crystal; symmetry; case; theory; remark; result
Ti2CrGe2; P4/mbm; -; r2SCAN+SOC; -; density of states N(E) averaged over approximately EF ± 0.4 eV 0.508 states/eV per atom
Mn2Ge; P6_3/mmc; Ag replacing Mn (AgMn) (11-fold site), 8.33% Ag; r2SCAN; -; "density of states N(E) averaged over approximately EF ± 0.4 eV 0.579 states/eV per atom; spin polarization around the Fermi energy -32.84 %; total spin magnetic moment of the cell 38 Bohr magnetons; largest local spin magnetic moment μ_spin 3.698 Bohr magnetons"
Ti2V2GeSi; P4mm; Ta substituting for V, 1 in 8; r2SCAN; -; density of states N(E) averaged over approximately EF ± 0.4 eV 0.552 states/eV per atom
Bi4La8SbTe3; R-3m; -; BEEF-vdW; -; density of states N(E) averaged over approximately EF ± 0.4 eV 0.577 states/eV per atom
BiZr8; I4/mmm; neutral Zr vacancy (VZr) (next to 1 Bi and 11 Zr), 27-atom cell; PBEsol; -; density of states N(E) averaged over approximately EF ± 0.4 eV 1.182 states/eV per atom
Mn2LaBaS5; P4/mmm; P replacing S (PS) (site 2 of 2), 1 in 20; HSE06; not the ground state; "density of states N(E) averaged over approximately EF ± 0.4 eV 0.133 states/eV per atom; spin polarization around the Fermi energy 94.16 %; total spin magnetic moment of the cell 35 Bohr magnetons; largest local spin magnetic moment μ_spin 4.247 Bohr magnetons"
Zr8N2O; C2/m; -; r2SCAN; -; density of states N(E) averaged over approximately EF ± 0.4 eV 0.564 states/eV per atom
VMo2WSe8; Pmm2; neutral native Mo interstitial (Mo_i), 24-atom cell; rVV10; doubtful: the cells may differ in a second way, such as a distortion that only some of them made, so their differences needn't come from the stated change; density of states N(E) averaged over approximately EF ± 0.4 eV 0.298 states/eV per atom
CaCuO2; P4/mmm; -; r2SCAN+SOC; -; density of states N(E) averaged over approximately EF ± 0.4 eV 0.176 states/eV per atom
V2Ta3N5; P-6m2; -; r2SCAN+SOC; -; density of states N(E) averaged over approximately EF ± 0.4 eV 0.089 states/eV per atom
CaLa4Te5; I4/mmm; -; PBEsol; -; density of states N(E) averaged over approximately EF ± 0.4 eV 0.597 states/eV per atom
IrCoSi4; P4/mmm; Au replacing Ir (AuIr), 1 in 4; LAK; -; density of states N(E) averaged over approximately EF ± 0.4 eV 0.258 states/eV per atom
In2Pt4HfSc; P-6m2; Ti replacing Hf (TiHf), 1 in 4; HSE06; -; density of states N(E) averaged over approximately EF ± 0.4 eV 0.445 states/eV per atom
Sc4AlInSi4; P4/m; -; r2SCAN; -; "density of states N(E) averaged over approximately EF ± 0.4 eV 0.366 states/eV per atom; shear modulus (VRH average) 67.93 GPa; Hill-averaged Young's modulus 166.4 GPa; mixing energy relative to Sc2AlSi2 and Sc2InSi2 in the P4/mbm structure -2.654 meV/atom; Voigt-Reuss-Hill Poisson ratio ν_VRH 0.225; polycrystalline longitudinal sound velocity 6.917 km/s"
GaCu2CaGe; Imm2; neutral Cu antisite on the Ge site (CuGe), 25-atom cell; r2SCAN; -; density of states N(E) averaged over approximately EF ± 0.4 eV 0.393 states/eV per atom
WTa; P4/nmm; Nb replacing Ta (NbTa), 1 in 16; HSE06; -; density of states N(E) averaged over approximately EF ± 0.4 eV 0.587 states/eV per atom